Computed values

Calculations on the gas-phase dissociative ionization e⁻ + Sn(nBu)Cl3 → Sn(nBu)Cl2⁺ + Cl + 2 e⁻ with PBE0-D3(BJ)//ωB97X-D3(BJ) (remark: not checked against measurements) yield a thermochemical reaction threshold ΔE(0 K) of 10.97 eV.
With B2GP-PLYP-D3(BJ)//ωB97X-D3(BJ), we obtain for the gas-phase dissociative electron attachment e⁻ + FeS → Fe + S⁻ (remark: not checked against measurements) a thermochemical reaction threshold ΔE(0 K) of 0.84 eV.
With ωB97M-V//ωB97X-D3(BJ), we obtain for the gas-phase ion-pair formation e⁻ + AsCl2(SH) → AsCl(SH)⁺ + Cl⁻ + e⁻ (remark: not checked against measurements) a thermochemical reaction threshold ΔE(0 K) of 7.50 eV.
Calculations on the reaction OsCl3(g) + e⁻ → OsCl2(g) + Cl⁻(g) with CCSD(T)//ωB97X-D3(BJ) (remark: not checked against measurements) yield a thermochemical reaction threshold ΔE(0 K) of -0.55 eV.
With r2SCAN-D4//ωB97X-D3(BJ), we obtain for the gas-phase dissociative electron attachment e⁻ + Ti(vinyl)4 → Ti(vinyl)3 + C2H3⁻ (remark: not checked against measurements) a thermochemical reaction threshold ΔE(0 K) of 2.09 eV.
Calculations on the gas-phase ion-pair formation e⁻ + MoCpBr2 → MoBr2⁻ + Cp⁺ + e⁻ with ωB97M-V//ωB97X-D3(BJ) (remark: not checked against measurements) yield a thermochemical reaction threshold ΔE(0 K) of 9.57 eV.
With ωB97M-V//ωB97X-D3(BJ), we obtain for dissociative ionization of gaseous SiH2F into SiHF + H⁺ + 2 e⁻ by electron impact (remark: not checked against measurements) a thermochemical reaction threshold ΔE(0 K) of 15.77 eV.
With PBE0-D3(BJ)//ωB97X-D3(BJ), we obtain for the gas-phase ion-pair formation e⁻ + Ru(allyl)Br(CO)2 → Ru(allyl)Br(CO)⁻ + CO⁺ + e⁻ (remark: not checked against measurements) a thermochemical reaction threshold ΔE(0 K) of 13.53 eV.
Calculations on the gas-phase ion-pair formation e⁻ + Pt(MeCp)Me → PtMe⁻ + MeCp⁺ + e⁻ with ωB97M-V//ωB97X-D3(BJ) (remark: not checked against measurements; a ground state's spin is unsure) yield a thermochemical reaction threshold ΔE(0 K) of 9.09 eV.
Calculations on the gas-phase dissociative electron attachment e⁻ + GaH(OtBu) → GaH⁻ + OtBu with B2GP-PLYP-D3(BJ)//ωB97X-D3(BJ) (remark: not checked against measurements) yield a thermochemical reaction threshold ΔE(0 K) of 2.49 eV.
Calculations on dissociative ionization of gaseous ReO2Br into ReO2 + Br⁺ + 2 e⁻ by electron impact with PBE0-D3(BJ)//ωB97X-D3(BJ) (remark: not checked against measurements) yield a thermochemical reaction threshold ΔE(0 K) of 15.82 eV.
Calculations on the gas-phase ion-pair formation e⁻ + AlF3(NCMe) → AlF2(NCMe)⁺ + F⁻ + e⁻ (NCMe: acetonitrile) with ωB97M-V//ωB97X-D3(BJ) (remark: not checked against measurements) yield a thermochemical reaction threshold ΔE(0 K) of 9.56 eV.
Calculations on the formation of the IrH2F⁺/F⁻ ion pair in electron collisions with free IrH2F2 molecules with PBE0-D3(BJ)//ωB97X-D3(BJ) (remark: not checked against measurements) yield a thermochemical reaction threshold ΔE(0 K) of 10.35 eV.
With B2GP-PLYP-D3(BJ)//ωB97X-D3(BJ), we obtain for the gas-phase dissociative electron attachment e⁻ + WF5(OiPr) → WF4(OiPr)⁻ + F (remark: not checked against measurements) a thermochemical reaction threshold ΔE(0 K) of 3.43 eV.
With PBE0-D3(BJ)//ωB97X-D3(BJ), we obtain for the gas-phase dissociative ionization e⁻ + ZnMe(NCO) → ZnMe⁺ + NCO + 2 e⁻ (remark: not checked against measurements) a thermochemical reaction threshold ΔE(0 K) of 11.83 eV.
Calculations on the gas-phase ion-pair formation e⁻ + MoCl3(PMe3) → MoCl2(PMe3)⁺ + Cl⁻ + e⁻ with ωB97M-V//ωB97X-D3(BJ) (remark: not checked against measurements; a ground state's spin is unsure) yield a thermochemical reaction threshold ΔE(0 K) of 6.91 eV.